{"compound": "Sn2KGe3", "space_group": "C2/m, monoclinic", "method": "r2SCAN meta-GGA", "volume [Å^3/atom]": 26.9}